Q: What does PET-MAD-S 1.6+D3(BJ) (machine-learned potential) give for Mg substituting for Be in BeCdSe2 in Pmn21 (1 in 8)?
A: The substitution energy is -1.06 eV.

Task: estimate the DFT (LDA) result for Al-site Hg (site 2 of 2) in Al$_{2}$GaN$_{5}$Sc$_{2}$ in R3m (1 in 8) (remark: doubtful: it includes the strain energy of another functional's geometry).
Answer: substitution energy 7.70 eV

Task: estimate the rev-vdW-DF2 result for Se-site Te (site 2 of 2) in Ba$_{4}$BrISe$_{2}$ in P2/m (1 in 8) (remark: doubtful: it includes the strain energy of another functional's geometry).
Answer: substitution energy 0.74 eV

Task: estimate the vdW-DF2 result for B-site C in B$_{2}$Ba$_{3}$Pt$_{7}$ in C2/m (1 in 6) (remark: doubtful: it includes the strain energy of another functional's geometry).
Answer: substitution energy 1.00 eV

Task: estimate the DFT-HSE06 result for Hf substituting for Ta in TaAs in I41md (1 in 18) (remark: doubtful: it includes the strain energy of another functional's geometry).
Answer: substitution energy -0.85 eV

Q: What does DFT-r2SCAN give for Hf-site W in HfRu$_{3}$Zr$_{2}$ in P4/mmm (1 in 4)?
A: The substitution energy is 2.83 eV.

Task: estimate the DFT-PBEsol result for Ti-site Ta (site 2 of 3) in PdTi$_{5}$ in Cmmm (1 in 20).
Answer: substitution energy 0.23 eV

Q: What does r2SCAN+rVV10 give for Ge-site Ni in Heusler Co$_{2}$GeMn (1 in 8) (remark: doubtful: it includes the strain energy of another functional's geometry)?
A: The substitution energy is 1.42 eV.

Task: estimate the SevenNet-0+D3(BJ) (machine-learned potential) result for Pt-site Ag in Cs$_{3}$H$_{5}$Pt in P4/mbm (1 in 4).
Answer: substitution energy 2.18 eV

Task: estimate the MACE-MPA-0 (machine-learned potential) result for N-site S (next to 2 Hf and 4 Y) in HfN$_{5}$Y$_{4}$ in I4/m (1 in 15).
Answer: substitution energy 0.76 eV

Task: estimate the DFT-r2SCAN result for Ga-site Ge in CaGa$_{2}$PdPt in I$\bar{4}$m2 (1 in 10).
Answer: substitution energy 0.10 eV

Task: estimate the DFT-PBEsol result for In-site Cd (next to 4 As) in As$_{5}$Ga$_{5}$In$_{2}$P$_{2}$ in P1 (1 in 4) (remark: doubtful).
Answer: substitution energy 0.64 eV

Task: estimate the BEEF-vdW result for La-site Zr in As$_{2}$Au$_{3}$La in P$\bar{1}$ (1 in 4) (remark: doubtful: it includes the strain energy of another functional's geometry).
Answer: substitution energy 2.41 eV

Task: estimate the DFT-HSE06 result for Ti-site Ta in Au$_{3}$Ni$_{2}$Ti$_{3}$ in P$\bar{6}$2m (1 in 9) (remark: doubtful: it includes the strain energy of another functional's geometry).
Answer: substitution energy 0.87 eV

Q: What does DFT-HSE06 give for Ta-site Hf in β-NOTa in P2$_{1}$/c (1 in 8) (remark: doubtful: it includes the strain energy of another functional's geometry)?
A: The substitution energy is 0.63 eV.

Q: What does DFT-PBEsol give for Nb-site Ta in CHfNbS in P$\bar{6}$m2 (1 in 8)?
A: The substitution energy is 0.17 eV.

Task: estimate the optB88-vdW result for Ga-site Pb in Ga$_{3}$HfZn$_{3}$ in R$\bar{3}$m (1 in 12).
Answer: substitution energy 1.14 eV

Task: estimate the DFT-PBEsol result for Ag-site Li (site 2 of 5) in Ag$_{5}$Pd$_{4}$Sn$_{3}$ in P3m1 (1 in 20).
Answer: substitution energy -0.69 eV

Q: What does DFT-PBEsol give for O-site N in infinite-layer CaCuO$_{2}$ (1 in 16)?
A: The substitution energy is 4.36 eV.

Q: What does DFT-r2SCAN give for Ga substituting for V in Ni3V2O8 in Cmce (1 in 4)?
A: The substitution energy is 4.79 eV.

Q: What does DFT-PBEsol give for Ta-site Hf in MoNb$_{2}$P$_{5}$Ta$_{2}$ in P$\bar{6}$m2 (1 in 6)?
A: The substitution energy is -0.38 eV.

Task: estimate the DFT-HSE06 result for Mo-site Cd in molybdenum mononitride in P3m1 (1 in 18).
Answer: substitution energy 1.92 eV

Q: What does DFT-HSE06 give for Mo-site Sn in wolframite-type zinc molybdate (1 in 4)?
A: The substitution energy is 5.89 eV.

Q: What does DFT-r2SCAN give for Br-site Te in Br$_{3}$FrMn in P6$_{3}$/mmc (1 in 18) (remark: not the ground state)?
A: The substitution energy is 2.57 eV.

Q: What does DFT-PBEsol give for In-site Al (site 2 of 4) in As$_{3}$In$_{4}$N in P2$_{1}$ (1 in 16)?
A: The substitution energy is -0.83 eV.

Q: What does r2SCAN+D3(BJ) give for Se substituting for Bi in K4Na2AsBi in P-6m2 (1 in 4) (remark: doubtful: it includes the strain energy of another functional's geometry)?
A: The substitution energy is -1.14 eV.

Task: estimate the revTPSS result for W-site Hf in tungsten digermanide in I4/mmm (1 in 9) (remark: doubtful: it includes the strain energy of another functional's geometry).
Answer: substitution energy -1.11 eV

Task: estimate the DFT-HSE06 result for B substituting for N (site 2 of 2) in Ta2N in P-31m (1 in 9).
Answer: substitution energy 1.16 eV

Q: What does DFT-PBEsol give for Zn substituting for Cu in V4AuCuC2 in P-6m2 (1 in 4)?
A: The substitution energy is -0.59 eV.

Task: estimate the BLYP result for Hf-site Na (4-fold site) in Ge$_{2}$Hf$_{3}$ in P4/mbm (1 in 18) (remark: doubtful: it includes the strain energy of another functional's geometry).
Answer: substitution energy 1.54 eV

Task: estimate the DFT-r2SCAN result for Zn-site Ni in Pt$_{7}$Sr$_{3}$Zn$_{2}$ in C2/m (1 in 6).
Answer: substitution energy 1.02 eV

Task: estimate the DFT (LDA) result for S-site Cl (next to 2 Hf and 1 Sn) in HfS$_{4}$Sn in C2/m (1 in 24) (remark: doubtful: it includes the strain energy of another functional's geometry).
Answer: substitution energy -1.45 eV